C12H9Cl3N2Sn (P-1) by r²SCAN+rVV10 shifted to the HSE06 gap -> RI (long-wavelength limit) 1.95, electronic dielectric constant 3.80, 589 nm refractive index 2.16, optical anisotropy Δn in the long-wavelength limit 0.647, Δn(589 nm) 1.049, E_onset (direct absorption, α = 1/μm) 2.56 eV
NaDyS2 (R-3m) by r²SCAN shifted to the HSE06 gap -> RI (long-wavelength limit) 2.21, electronic dielectric constant 4.87, 589 nm refractive index 2.31, optical anisotropy Δn in the long-wavelength limit 0.113, Δn(589 nm) 0.138, Abbe value 16
calcite-type AlBO3 by r²SCAN shifted to the HSE06 gap -> RI (long-wavelength limit) 1.71, electronic dielectric constant 2.92, 589 nm refractive index 1.72, optical anisotropy Δn in the long-wavelength limit 0.067, Δn(589 nm) 0.069, Abbe value 93
Mg2FeV3O11 (P-1) by r²SCAN+U shifted to the HSE06 gap -> RI (long-wavelength limit) 2.08, electronic dielectric constant 4.34, 589 nm refractive index 2.16, optical anisotropy Δn in the long-wavelength limit 0.063, Δn(589 nm) 0.072, Abbe value 18